Simulation summary

transition-state theory on RPBE//r²SCAN+rVV10 predicts that the reaction O-WF5* + N2H4 → O-WF4(NHNH2)* + HF (co-reactant's ligand exchange; following O-H* + WF6 → O-WF5* + HF; the grafted W is bonded to one O of the surface) on α-cristobalite SiO2(101) with 4.9 single silanols per nm² (1.63 nm² cell) (remark: r2SCAN+rVV10 missed its lab check on barriers; a higher saddle may lie on the way; a lower path may exist) has a lg(r/s⁻¹) per free surface site, gas → TS, 1 Torr, 100 °C of -27.0, a lg(r/s⁻¹) per free surface site, gas → TS, 1 Torr, 200 °C of -21.8, a lg(r/s⁻¹) per free surface site, gas → TS, 1 Torr, 300 °C of -18.4 and a lg(r/s⁻¹) per free surface site, gas → TS, 1 Torr, 400 °C of -15.9.

transition-state theory on r²SCAN+rVV10 gives the etch step (*Ge)2(*GeBr)GeBr + H2O(g) → (*Ge)2GeBr(OH) + *GeHBr (H2O breaking the Ge-Ge dimer bond) on bromine-passivated Ge(100)-2×1 surface with one bromine atom on each dimer atom (1.28 nm² cell) (remark: this method missed its lab check on barriers) a common logarithm of the rate in s⁻¹ per empty site for crossing the barrier from the gas at 1 Torr and 25 °C of -18.4, a common logarithm of the rate in s⁻¹ per empty site for crossing the barrier from the gas at 1 Torr and 250 °C of -9.7, a common logarithm of the rate in s⁻¹ per empty site for crossing the barrier from the gas at 1 Torr and 600 °C of -4.9, a log10 of the forward rate constant (s⁻¹) at 25 °C, starting from the adsorbed reactant of -15.9, a log10 of the forward rate constant (s⁻¹) at 250 °C, starting from the adsorbed reactant of -3.9 and a log10 of the forward rate constant (s⁻¹) at 600 °C, starting from the adsorbed reactant of 2.5.